First-principles data

formula & system & method & remark & shortest Mo–F bond length [Å] & d_max(Mo–F) [Å] & Mo–O bond length to the surface [Å] & perpendicular height above the outermost heavy atom of the adsorbate-free substrate [Å] \\
\hline
fluorinated monoclinic HfO2(001) surface with 7.6 bridging F atoms per nm² & Mo atom (bonded to 6 F, and to O of the surface) of intact adsorbed MoF6, adsorbed at a surface density of 0.95 × 10¹⁴ per cm² & r²SCAN+rVV10 & one of several forms of this termination; the surface is metastable, as it has a lower form; partly dissociated, with a bond stretched by over 18%; at best metastable, as a reacted form is lower & 1.80 & 2.17 & 1.84 & 1.5 \\